DFT results

Formula	Symmetry	System	Method	Remark	Result
CoNi3Cu2	-	(0001) film, about 12 Å thick, with Pt for the outermost Ni	MGGAC	-	density of states within about 0.2 eV of the Fermi energy 0.688 states/eV per atom; largest on-site spin moment 2.027 Bohr magnetons
Sc6Sb3AsSe2	No. 12	(010) slab, 11.8 Å film	TASK	-	density of states within about 0.2 eV of the Fermi energy 0.456 states/eV per atom
Pd2Y3	No. 127	(100) slab, 11.5 Å film	MS-PBEl	-	density of states within about 0.2 eV of the Fermi energy 0.949 states/eV per atom
CoRhTa4	No. 124	(101) slab, 7.8 Å film	DFT (PBEsol)	-	density of states within about 0.2 eV of the Fermi energy 1.080 states/eV per atom
LaBi3	-	(100) film, about 9 Å thick ({110} on the underlying tetragonal axes), with Sb for the outermost Bi	DFT (PBEsol)	-	density of states within about 0.2 eV of the Fermi energy 0.627 states/eV per atom
Al2AuTi3	No. 123	-	DFT (PBEsol)	-	density of states within about 0.2 eV of the Fermi energy 0.928 states/eV per atom; Voigt–Reuss–Hill shear modulus 64.55 GPa; VRH Young's modulus 166.5 GPa; elastic stiffness c11 183.3 GPa; elastic stiffness c12 98.75 GPa; elastic stiffness c13 108.9 GPa
Ga2Ag3Au8	No. 65	(110) slab, 20.9 Å film	DFT (PBEsol)	-	density of states within about 0.2 eV of the Fermi energy 0.258 states/eV per atom
Zn8Ta	No. 139	(110) slab, 11.6 Å film	hybrid DFT (HSE06)	-	density of states within about 0.2 eV of the Fermi energy 0.279 states/eV per atom
AgW	No. 67	(100) slab, 9.4 Å film	hybrid DFT (HSE06)	-	density of states within about 0.2 eV of the Fermi energy 0.467 states/eV per atom
ReMoS3Te	No. 31	nanosheet, 2 layers	MS-B86bl	doubtful: the differences between the cells may be largely numerical noise or rounding	density of states within about 0.2 eV of the Fermi energy 0.595 states/eV per atom
NiTiHfSi3	No. 38	(010) slab, 7.4 Å film	DFT (PBEsol)	-	density of states within about 0.2 eV of the Fermi energy 0.680 states/eV per atom
AlHf2B6	-	(10-10)-oriented film, about 9 Å thick ({11-20} on the underlying hexagonal axes), with Nb for the outermost Hf	hybrid DFT (HSE06)	-	density of states within about 0.2 eV of the Fermi energy 0.250 states/eV per atom
Au2MgCa	No. 123	(110) slab, 9.7 Å film	DFT (r2SCAN)	doubtful	density of states within about 0.2 eV of the Fermi energy 0.338 states/eV per atom
MoCr8	-	(101) film, about 8 Å thick ({310} on the underlying cubic axes), with Fe for the outermost Cr	DFT (r2SCAN)	doubtful	density of states within about 0.2 eV of the Fermi energy 0.939 states/eV per atom; spin polarization near EF -5.59 %; largest on-site spin moment 2.841 Bohr magnetons
CaCo4Sn6	-	(001) film, about 9 Å thick (on the ordered crystal's own axes), with Pb for the outermost Sn	DFT (PBEsol)	-	density of states within about 0.2 eV of the Fermi energy 0.600 states/eV per atom
RhCaSiN	No. 129	(100) slab, 5.8 Å film	HISS+SOC	-	density of states within about 0.2 eV of the Fermi energy 0.228 states/eV per atom